DFT results

Zr8Co4SnSb3 (Cm)
functional: r2SCAN
volume: 19.8 Å^3/atom

PtNO$_2$F$_6$ (Cmmm), at a pressure of 4 GPa
functional: r²SCAN+D3(BJ)
density of states N(E) averaged over approximately E$_F$ ± 0.2 eV: 0.515 states/eV per atom
spin polarization near E$_F$: -93.20 %
maximum site-projected spin moment: 0.465 μB

Mg8SSe7 (P3m1), -4.5% biaxial strain in the (0001) plane, other dimensions held
functional: vdW-DF-C09
m$_e$*: 0.21 m_e

InPt$_2$ (P6$_3$/mmc)
functional: optB88-vdW
density of states N(E) averaged over approximately E$_F$ ± 0.2 eV: 0.292 states/eV per atom

HgMgCd$_4$Se$_4$Te$_2$ (Pmm2), at a pressure of 6 GPa
functional: optB88-vdW
volume: 28.6 Å^3/atom

Al$_6$NiCoRh$_4$ (C2/m)
functional: r2SCAN
Debye temperature from elastic constants: 484.1 K

WPd5Te (P4/mmm)
functional: r2SCAN
density of states N(E) averaged over approximately E$_F$ ± 0.4 eV: 0.800 states/eV per atom

GaAgPdBa (R3m)
functional: r2SCAN
density of states N(E) averaged over approximately E$_F$ ± 0.2 eV: 0.557 states/eV per atom
mean Fermi speed: 5.499 10⁵ m/s
isotropic shear modulus μ (Hill approximation): 18.83 GPa
VRH-averaged elastic modulus E: 50.50 GPa
elastic stiffness c11: 95.82 GPa
elastic stiffness c12: 49.69 GPa

ordered Hg$_{0.25}$Zn$_{0.75}$S (Amm2), ordered, space group Imm2
functional: LDA
remark: doubtful: it includes the strain energy of another functional's geometry
formation enthalpy: -0.71 eV per atom

C$_{18}$H$_{19}$Br$_2$FeN$_6$O$_3$S$_2$ (Cc)
functional: r²SCAN+rVV10
remark: doubtful: the run may have ended in a false, metastable or unconverged electronic or spin state
isotropic shear modulus μ (Hill approximation): 4.79 GPa
VRH-averaged elastic modulus E: 12.84 GPa
maximum site-projected spin moment: 3.831 μB

Pd$_2$Co$_3$Ge$_3$ (P3m1), in the Co$_3$Pd$_2$Ni$_3$ lattice
functional: AM05
magnetic moment per atom: 0.25 Bohr magnetons per atom

Al$_6$IrSm (P4/mmm)
functional: PBEsol
remark: not the ground state
magnetic moment per atom: 0.72 Bohr magnetons per atom

Sn$_4$Cu$_2$Co (C2/m)
functional: PET-OMat-S (machine-learned potential)
isotropic shear modulus μ (Hill approximation): 37.18 GPa
VRH-averaged elastic modulus E: 96.57 GPa
ν$_{VRH}$: 0.299
polycrystalline longitudinal sound velocity: 3.983 km s⁻¹
S-wave velocity of the polycrystalline material: 2.134 km s⁻¹
Debye temperature from elastic constants: 265.0 K

AlTlAgLiS$_4$ (I$\bar{4}$)
functional: PET-OMat-S (machine-learned potential)
lowest zone-center optical phonon frequency (negative if imaginary): 46.81 1/cm

Co$_4$NiGe$_2$ (R$\bar{3}$m), under biaxial strain of +0.75% in the (0001) plane
functional: r2SCAN
magnetic moment per atom: 0.39 Bohr magnetons per atom

RhCo3Ni2 (Amm2), +1.2% biaxial strain in the (001) plane
functional: MACE-MPA-0 (machine-learned potential)
volume: 11.8 Å^3/atom